crystal  symmetry  system  method  WF [eV]
FeSi2Ta  Pbam, #55  (110) surface plane  DFT (r2SCAN)  4.4